HSE06 predicts that Br2IInK [P1, No. 1] has a mean separation ⟨d⟩ between bromine and its 4 closest neighbors of 3.211 Å.